compound & symmetry & method & result \\
\hline
CsNaGa2Cl8 & R-3, no. 148 & r2SCAN+rVV10 & computed band gap 5.23 eV \\
Co2NiZn & P4mm, no. 99 & r2SCAN meta-GGA & V_zz(Ni) -0.09 ×10²¹ V/m²; EFG asymmetry parameter η at the Ni site 0.00; magnitude of e²qQ/h at the Ni site 0.341 MHz; maximum nickel nuclear quadrupole resonance (NQR) frequency 0.171 MHz; V_zz(Zn) -1.83 ×10²¹ V/m²; EFG asymmetry parameter η at the Zn site 0.00 \\
HfTiCu & I4mm & r2SCAN meta-GGA & wavelength of the reflectance dip 700 nm; dip reflectance 54 % \\
Ca2MgNi2 & C2/c, no. 15 & r2SCAN meta-GGA & d_NN(Ni–Ni) 2.31 Å; Mg–Ni nearest-neighbor distance 2.63 Å; Ca–Ni nearest-neighbor distance 2.97 Å \\
ScZr2Ru5B2 & P4/mbm, no. 127 & r2SCAN meta-GGA & mean imaginary part of the interband dielectric function from 800 to 2500 nm 41 \\
Sc4Rh2CuGa & R-3m, no. 166 & r2SCAN meta-GGA & average QTAIM atomic volume of Sc 10.9 Å^3; average QTAIM atomic volume of Rh 26.3 Å^3; average QTAIM atomic volume of Cu 19.4 Å^3; average QTAIM atomic volume of Ga 22.2 Å^3 \\
K2ScF5 & C2/m, no. 12 & r2SCAN meta-GGA & electron effective mass m_n* (density of states) 8.6 mₑ; N_c at room temperature 6.4e+20 per cm³; energy distance from the lowest conduction band to the next 0.19 eV; hole eff. mass 31 mₑ; m_h* (DOS) 27 mₑ; effective density of states at the valence band edge at room temperature 3.5e+21 per cm³ \\
Ca2GaRuO6 & P21/c, no. 14 & r2SCAN meta-GGA & maximum integrated spin magnetization within an atomic sphere 1.55 μ_B; energy by which the best altermagnetic configuration is favored over the best non-altermagnetic one -0.7 meV per magnetic atom \\
TaNi3 & P21/m, no. 11 & r2SCAN meta-GGA & mean imaginary part of the interband dielectric function from 800 to 2500 nm 34 \\
CaPd3 & R-3m & r2SCAN meta-GGA & L* 82; CIELAB red-green coordinate a* 0.00; CIELAB b* 8; chroma in the CIE L*a*b* colour space 8 \\
C20H12AgN3O3 & P-1, no. 2 & r2SCAN+rVV10 & ΔE_f 0.04 eV per atom \\
NiNb4S8 & P63/mmc, no. 194 & r2SCAN meta-GGA & plasma frequency ω_p 1.26 eV; rms Fermi velocity ⟨v_F²⟩^(1/2) 1.84 ×10⁵ m/s; bulk resistivity × electron mean free path 61.2 ×10⁻¹⁶ Ω m²; smallest intraband plasma frequency 0.85 eV; maximum Drude plasma frequency 1.42 eV; ρλ along the most favorable axis 49.3 ×10⁻¹⁶ Ω m² \\
quadruple perovskite SmCu3Mn4O12 & - & r2SCAN meta-GGA & average on-site plus induced spin moment μ_s per Mn 2.49 μ_B \\
YPd14Au & P4/mmm, no. 123 & r2SCAN meta-GGA & volume per atom 15.6 Å³ per atom \\
Na6TiBr8 & R-3m & r2SCAN+U+rVV10 & computed direct gap E_g^dir 2.40 eV \\
MgBr2·6H2O & C2/m, no. 12 & r2SCAN+rVV10 shifted to the HSE06 gap & long-wavelength refractive index 1.58; electronic dielectric constant 2.48; index of refraction at 589 nm 1.59; long-wavelength refractive-index anisotropy 0.039; double refraction for 589 nm light 0.040; Abbe number V_d 46 \\